Simulation summary

crystal	symmetry	case	functional	remark	result
TaCl3 adsorbed on N-terminated ε-TaN(10-11)	-	-	rev-vdW-DF2	-	minimum adsorbate–surface Ta–N distance 2.01 Å; minimum Ta-Ta bond length between adsorbate and surface 2.67 Å; minimum adsorbate–surface Cl–Ta distance 2.55 Å; largest Ta-Cl bond length inside the adsorbate 2.49 Å
silanol-terminated SiO2(101) in the α-cristobalite structure, αOH = 4.9 OH/nm² (single silanols only)	-	reaction Hf-O-H* + AlMe3 → Hf-O-AlMe2* + CH4 (next cycle's ligand exchange; following O-H* + HfCl4 → O-HfCl3* + HCl and then O-HfCl3* + H2O → O-HfCl2(OH)* + HCl and then O-HfCl2(OH)* + H2O → O-HfCl(OH)2* + HCl and then O-HfCl(OH)2* + H2O → O-Hf(OH)3* + HCl; the grafted Hf is bonded to one O and one OH of the surface), 1.63 nm² supercell	HSE06-D3(BJ)//r2SCAN+rVV10	r2SCAN+rVV10 missed its lab check on barriers	forward reaction barrier from the adsorbed state 0.67 eV; ΔE‡ measured from the infinitely separated reactants -0.85 eV; reverse barrier from the adsorbed products 1.46 eV; ΔE‡_overall, largest rise from any state to a subsequent one, desorption step included 0.67 eV
clean Si(001)-2×1	-	reaction SiF4(g) → SiF3* + F* (dissociative adsorption; the two halves go to the two atoms of one dimer) at whichever two nearby dimer atoms give the lowest path (bare Si and bare Si), 2.36 nm² cell	transition-state theory on r2SCAN+rVV10	this method missed its lab check on barriers	log k (base 10, s⁻¹) referenced to the adsorbed state, T = 800 °C 9.7
CH2C(C)CCH* → CH2CC* + CHC* step on ruthenium/silicon-terminated CsCl-type RuSi(110)	-	-	rev-vdW-DF2	-	carbon–carbon distance in the transition structure (bond being broken) 2.31 Å; magnitude of the TS imaginary frequency with the slab atoms held fixed 319 cm⁻¹; net Bader charge of the adsorbate at the transition state -2.04 e; ZPVE correction to the forward barrier height -0.13 eV
erbium-doped ZrO2 in the polar Pca2_1 phase, Er on 6.25% of cation sites with compensating V_O on 1.56% of O sites	-	(001) growth plane, +2% biaxial strain, disorder represented by a single quasi-random Zr30Er2O63 supercell	r2SCAN	not checked against measurements	mean static dielectric constant at fixed strain 28.6; out-of-plane static relative permittivity of the film, strain-clamped 31.0; direction-averaged optical permittivity 4.93; clamped static relative permittivity along a (long axis) 22.5; strain-clamped static dielectric constant εbb 32.4; static dielectric constant along the polar c axis at fixed strain 31.0
gaseous Se(OtBu)	-	name: (tert-butoxo)selenium	ωB97M-V//ωB97X-D3(BJ)	not checked against measurements	first adiabatic ionization energy 8.22 eV
amorphous In-Ga oxide (In:Ga = 3:1)	-	O atom (bonded to 4 In; 2.94 Å from the defect) at an O vacancy holding one H (charge +1; as H on metal; the missing O was bonded to 1 In and 2 Ga; nearest metals Ga at 1.7 Å, In at 2.2 Å, Ga at 2.4 Å, Ga at 2.7 Å and Ga at 3.5 Å)	HSE06 on r2SCAN geometries	such values missed their lab check; a learned potential made the glass	oxygen-17 quadrupolar coupling C_Q 2.89 MHz
CHCC⁻ + N dissociation channel of electron attachment to an isolated HC3N molecule	-	parent molecule: cyanoacetylene	B2GP-PLYP-D3(BJ)//ωB97X-D3(BJ)	not checked against measurements; a ground state's spin is unsure	thermochemical threshold at 0 K 6.63 eV
a Ge dangling bond (backed by two Ge and one O) with added F near the interface of HfO2 on Ge(001)	-	0.3 Å into the Ge from interface 2, the lower (001) face of Ge against HfO2	HISS	one site in one model; the site was built around H, so may be tight; a lower structure may be missing; not checked against measurements	F binding energy at fixed charge state q = 0 (free-atom reference, positive = bound) 4.48 eV; F binding energy with respect to the isolated atom, Fermi energy at the valence-band edge of Ge (positive if binding is favourable) 4.48 eV; F binding energy with respect to the isolated atom, Fermi energy at the centre of the Ge band gap (positive if binding is favourable) 4.29 eV; E_bind (isolated F atom reference, EF = E_CBM(Ge), > 0 if bound) 3.82 eV
post-reactive complex in the gas-phase reaction of Rh(CH2CHCH2)3 with H2O2 to give Rh(CH2CHCH2)2(OOH) and CH3CHCH2	-	singlet state	ωB97X-D3(BJ)	-	Rh–C separation for the bond that undergoes scission in the reaction 2.44 Å; Mayer bond order of the Rh–C bond broken in the reaction 0.64; H–O separation for the bond that undergoes scission in the reaction 2.25 Å; Mayer bond order of the H–O bond broken in the reaction 0.00; Rh–O distance (bond formed in the reaction) 2.08 Å; MBO of the Rh–O bond that forms in the reaction 0.59
the gas-phase reaction ZrCl(OH)3 → Zr(OH)3 + Cl	-	-	a collision-limit estimate on PBE0-D3(BJ)	not checked against measurements	log10 of an upper bound on the high-pressure rate constant in s⁻¹ at 200 °C -38.2; log10 of an upper bound on the high-pressure rate constant in s⁻¹ at 300 °C -28.8; log10 of an upper bound on the high-pressure rate constant in s⁻¹ at 400 °C -22.2
amorphous In-Zn oxide (In:Zn = 1:2)	-	In atom (neighbours O at 2.10, 2.11, 2.11, 2.12 and 2.20 Å; nearest metal Zn at 3.00 Å; 5.31 Å from the defect) at an O vacancy holding one H (charge 0; as H on metal; the missing O was bonded to 3 Zn; nearest metals Zn at 1.6 Å, Zn at 1.7 Å, Zn at 2.8 Å, Zn at 3.1 Å and In at 3.2 Å)	r2SCAN	not checked against measurements; a learned potential made the glass; this method's Ga and In couplings were 30 to 70% too small in two measured radicals; the isotropic part lacks core polarization; this form is never the stable one in HSE06	isotropic part of the ¹¹⁵In hyperfine tensor 44.2 MHz; principal ¹¹⁵In hyperfine coupling constant of least magnitude 43.2 MHz; second-strongest principal hyperfine coupling to the indium-115 nucleus 43.7 MHz; largest-magnitude principal value of the ¹¹⁵In hyperfine tensor 45.6 MHz
gas-phase reaction Cu3I3 → 3 CuI	-	-	r2SCAN+rVV10//PBE0-D3(BJ)	not checked against measurements	ΔH_298 of dissociation 573.7 kJ mol⁻¹
homogeneous gas-phase protolytic reaction between TiCl4 and H2O2 producing Ti(OOH)Cl3 and HCl	-	-	PBE0-D3(BJ)//ωB97X-D3(BJ)	the same calculation in ωB97M-V missed its lab check on transition metals' reaction enthalpies	ΔH_rxn at 298 K -4.4 kJ mol⁻¹
Si3N4 (amorphous, 4.3 NH2 + 4.3 NH per nm²)	-	O atom (in a molecule with no bond to the surface; bonded to C; accepting an H bond from N) of intact adsorbed HCOOH, adsorbate coverage of 0.86 per nm²	r2SCAN ΔSCF on r2SCAN+rVV10 geometries	not checked against measurements; one small patch, and a learned potential made the glass; the surface is metastable, as it has a lower form; less sure, as electrons probably drifted into a level that the hole pulls down	O 1s core-level shift (CLS) from the line of O bound to C in gas-phase HCOOH -2.74 eV; final-state effect on the O 1s core-electron binding energy shift from O bonded to C in gaseous HCOOH -1.65 eV
amorphous HfO2 with 6.7 OH per nm²	-	reaction [C4H9S]* + MoCl5 → Cl* + [C4H9S]MoCl4 at a full inhibitor layer of butanethiol (bound by BuSH + OH* → C4H9S* + H2O; 3.3 per nm²), 1.19 nm² cell	optB88-vdW//r2SCAN+rVV10	not checked against measurements; an unconfirmed saddle; one patch of a glass that a learned potential made	transition-state level, with the zero of energy at the separated reactants -1.24 eV; transition-state energy relative to the adsorbed state 0.43 eV
the gas-phase reaction Si3H8 → SiH3SiH + SiH4	-	-	r2SCAN-D4//PBE0-D3(BJ)	the program warned about an electronic state	enthalpy of reaction at 298 K 246.2 kJ mol⁻¹
NiAl	Pm-3m, no. 221	gallium diffusing by the vacancy mechanism, substituting for Al, as a complex with a vacant Al site	optB86b-vdW on r2SCAN geometries	the same calculation in r2SCAN missed its lab check; an upper bound	Ea for diffusion at constant cv 1.71 eV
bare Mo(110)	-	reaction acetone → C3H5O* + H* (by C-H scission), 1.12 nm² cell, gas at 10 Pa	transition-state theory on optB88-vdW//r2SCAN+rVV10	r2SCAN+rVV10 missed its lab check on sticking probabilities; the adsorbed molecule has a nearly broken bond	log10(r_net / s⁻¹) per site at 150 °C, competing reactions neglected 4.5; log10(r_net / s⁻¹) per site at 250 °C, competing reactions neglected 4.5; log10(r_net / s⁻¹) per site at 350 °C, competing reactions neglected 4.4; log10(r_net / s⁻¹) per site at 450 °C, competing reactions neglected 4.4
the gas-phase dissociative electron attachment e⁻ + TiCl4(NMe3) → TiCl4⁻ + NMe3	-	-	r2SCAN-D4//ωB97X-D3(BJ)	not checked against measurements	thermochemical threshold at 0 K -1.78 eV
low-density a-InGaZnO4 model with ρ = 5.24 g·cm⁻³	-	O atom (bonded to 1 In and 3 Zn; 2.56 Å from the defect) at interstitial H (charge -1; as a hydroxyl; nearest metals In at 2.4 Å, In at 2.5 Å, Zn at 2.6 Å, Zn at 2.8 Å and Ga at 3.1 Å)	HSE06 on r2SCAN geometries	such values missed their lab check; a learned potential made the glass; metals trap two of the electrons, and in HSE06 such forms are almost never as stable as charge +1; includes a lasting rearrangement of the glass; the sign means little, as η is near 1	oxygen-17 quadrupolar coupling C_Q 1.46 MHz
amorphous In-Ga-Zn-O (In:Ga:Zn = 2:1:1)	-	Ga atom (with a share of the trapped electrons; neighbours O at 1.91, 1.94 and 2.02 Å; nearest metal Zn at 2.48 Å; 1.62 Å from the defect) at an O vacancy (charge 0; the missing O was bonded to 1 Ga and 2 Zn; nearest metals Ga at 1.6 Å, Zn at 1.6 Å, Zn at 2.8 Å, Zn at 3.0 Å and Zn at 3.3 Å)	LAK ΔSCF on r2SCAN geometries	not checked against measurements; a learned potential made the glass	gallium 2p core-level binding energy minus its mean value in the film without defects -0.31 eV
otherwise hydrogen-terminated Ge(110) surface	-	band of the Si-H stretch of SiH3 bonded to Ge (one mode per cell) at the reacting site before the step SiH3* → SiH* + H2(g) (at two bonded surface atoms (Ge-SiH3 and Ge-H)), 1.4 nm² surface cell	r2SCAN+rVV10	-	ν̃_harm 2240 cm⁻¹; 0→1 transition wavenumber (Morse oscillator estimate) 2163 cm⁻¹; harmonic vibrational frequency upon H-to-D isotopic substitution 1616 cm⁻¹
wurtzite Al0.67Sc0.33N doped with 8.33% Ga on the cation sites	-	(0001) growth plane, -1% biaxial strain, disorder represented by a single quasi-random Al28Sc16Ga4N48 supercell	LDA	not checked against measurements	clamped static relative permittivity perpendicular to the c axis 9.85; ε∥(0) for E ∥ c at fixed strain 12.95
Cl-covered Ge(001)-2×1	-	neutral As atom on Ge's site, 1.28 nm² cell	RPBE//r2SCAN+rVV10	r2SCAN+rVV10 missed its lab check	energy of the atom in the outermost layer relative to the ninth layer 0.25 eV; segregation energy from layer 9 to layer 2, negative if favorable -0.27 eV; E_seg, 9th → 3rd layer, between dimer rows (negative if favorable) -0.02 eV; segregation energy from layer 9 to layer 3 (beneath a dimer row), negative if favorable -0.20 eV; layer-9-to-layer-4 segregation energy, inter-row position, negative values favour segregation -0.12 eV; E_seg, 9th → 4th layer, under a dimer row (negative if favorable) -0.14 eV
vacancy-compensated P21/c ZrO2 with 6.25 cation% Sr and 3.12% of the O sites empty (dopants filling adjacent cation layers in sequence, layer normal along c of the polar phase)	-	Zr30Sr2O62 periodic cell, no epitaxial constraint, relaxed lattice	r2SCAN+rVV10	not checked against measurements	bulk modulus K (VRH) 176 GPa; Hill-averaged shear modulus 84 GPa
Co	P63/mmc, no. 194	cleavage along a (0001) plane doped with Zn at Co sites, Zn coverage 4.78 atoms nm⁻² or 1 per 4 primitive 1×1 cells, no net cell charge, cleavage through a 1.98 Å interlayer gap	r2SCAN on rescaled PBEsol geometries	not checked against measurements	change in rigid work of separation per Zn atom relative to the pure crystal -0.63 eV; ideal cleavage strength (rigid separation, estimated at the opening where the PBEsol stress peaks) 31.1 GPa; peak traction change Δσ_max/σ_max,0 relative to the pure crystal (estimated at the PBEsol peak opening) -10.4 %
aqueous [Pd(C6H5N3)(H2O)3]²⁺	-	square planar, singlet, ligand bound by 1 ring N, protonated at ring N; ligand, in any protonation state: benzotriazole	B3LYP-D4/C-PCM with 12 explicit outer waters	-	⟨r(Pd–N_ring)⟩ 1.985 Å; mean Pd–O(water) bond distance 2.050 Å; hydrogen-bond number NHB (donor: solute, acceptor: outer waters) 7; number of solute–outer water hydrogen bonds with the solute as acceptor 1
Cl substituting for Al at the coincidence interface of IrAl(110) with Ta-terminated WC-type TaN(0001)	-	areal solute density 1/1.14 nm⁻², commensurate 9:16 surface cells, θ = 5.9°, ε(TaN) = -0.4%, -4.2%	r2SCAN	this method missed its lab check; an idealized interface, with no sites tried inside the TaN; the host has moments that may be an artifact; the conductor would break within itself first	effect of solute on work of separation, per solute atom, Rice-Wang (positive = cohesion-enhancing, negative = embrittling), IrAl-side fracture surface carrying the solute -2.25 eV; ΔW_sep/A, solute on the IrAl fracture surface -0.32 J m⁻²
TeO2Cl⁻ + Cl dissociation channel of electron attachment to an isolated TeO2Cl2 molecule	-	-	r2SCAN-D4//ωB97X-D3(BJ)	not checked against measurements	thermochemical threshold at 0 K -2.09 eV
Ta4 cluster adsorbed on graphene	-	lowest-lying isomer found, unreacted with the support	rev-vdW-DF2	the same calculation in r2SCAN+rVV10 missed its lab check	−E_form per atom of the adsorbed cluster, relative to isolated adatoms (positive = stable) 3.26 eV; ΔE for detaching one adatom to infinite separation on the surface 4.47 eV; E_f/atom, referenced to the bulk metal 3.33 eV; average binding energy per atom of the supported cluster, free-atom reference (positive = bound) 4.92 eV; fragmentation energy into adsorbed clusters of 2 and 2 atoms 6.01 eV
aqueous half-reaction [MoO2(OH)2(H2O)] + e⁻ ⇌ [MoO(OH)4]⁻	-	-	ωB97M-V/SMD//B3LYP-D4 with 12 explicit outer waters	the method's mean absolute error on like measurements is 0.19 V	standard reduction potential E° versus the standard hydrogen electrode 0.14 V